| Formula | Symmetry | Theory | Shear modulus [GPa] | Young's modulus [GPa] | measured |
|---|---|---|---|---|---|
| scandium rhenium nitride ScRe3N6 | P63/mcm, no. 193 | r²SCAN | 141 | 348 | - |
| Ge1 S2 | P42/nmc, no. 137 | r2SCAN+rVV10 | 19 | 49 | Ge1 S2 (amorphous): shear modulus = 8.9 GPa, Young's modulus = 20 GPa |
| Th-Cu-Zn compound ThCu2Zn9 | I41/amd, no. 141 | r²SCAN | 73 | 179 | - |
| palladium thorium sulfide Pd3ThS4 | Pm-3n, no. 223 | r²SCAN | 33 | 91 | - |
| MoO3 | P213 | r²SCAN | 26 | 69 | - |
| barium germanide BaGe | Cmcm, no. 63 | r²SCAN | 20 | 50 | - |
| Ge2 S1 Se1 | R3m, no. 160 | r2SCAN+rVV10 | 27 | 66 | - |
| B6 O13 Zn4 | I-43m, no. 217 | r²SCAN | 95 | 247 | - |
| HfZrCu2GeSi | I4mm | r²SCAN | 93 | 232 | - |
| Ce1 Cl1 Te1 | Pnma, no. 62 | r2SCAN+rVV10 | 31 | 81 | - |
| Hf3ZrSi2 | Fmm2 | r²SCAN | 106 | 255 | - |
| gold aluminum oxide Au5Al6O12 | P-62m, no. 189 | r²SCAN | 73 | 192 | - |
| Y3ZnPO3F2 | R-3m | r²SCAN | 66 | 168 | - |
| cadmium nickel palladium oxide CdNiPd3O8 | R-3m, no. 166 | r2SCAN+U | 55 | 140 | - |
| cesium zinc bromide Cs3ZnBr5 | I4/mcm, no. 140 | r²SCAN | 7 | 17 | - |
| Mn-Os compound MnOs2 | P2/m, no. 10 | r²SCAN | 162 | 403 | - |
| Y-Ni compound Y3Ni4 | Cmcm, no. 63 | r²SCAN | 25 | 70 | - |
| ZnBe4Se5 | P21 | r2SCAN+rVV10 | 50 | 123 | - |
| Er-Cd compound ErCd2 | P6/mmm, no. 191 | r²SCAN | 36 | 91 | - |
| P1 Ru1 Se1 | P21/c, no. 14 | r²SCAN | 108 | 265 | - |
| aluminum tungsten oxide AlWO4 | P-421m, no. 113 | r2SCAN+U | 145 | 367 | - |
| vanadium gallium carbide V3GaC | Cmcm, no. 63 | r²SCAN | 93 | 240 | - |
| CdP2 | Pna21 | r2SCAN+rVV10 | 30 | 77 | - |
| NbMo5Si2 | P-4m2 | r²SCAN | 138 | 350 | - |
| K1 La12 Mo1 O24 Sn2 | R-3, no. 148 | r²SCAN | 39 | 104 | - |
| cesium scandium thorium sulfide CsSc3Th2S6 | P-3m1, no. 164 | r²SCAN | 44 | 112 | - |
| barium bismuth oxide Ba3BiO | Pm-3m, no. 221 | r2SCAN+rVV10 | 24 | 62 | - |
| Hf2AlSi3 | Amm2 | r²SCAN | 98 | 236 | - |
| europium iron oxide Eu3FeO6 | Cmc21, no. 36 | r2SCAN+U | 57 | 149 | - |
| lithium copper chloride Li7CuCl8 | Fm-3m, no. 225 | r²SCAN | 20 | 51 | - |
| hafnium titanium nitride HfTi7N8 | Fm-3m, no. 225 | r²SCAN | 193 | 474 | - |
| barium zirconium tantalum oxide Ba8Zr3Ta4O24 | R-3m, no. 166 | r²SCAN | 58 | 151 | - |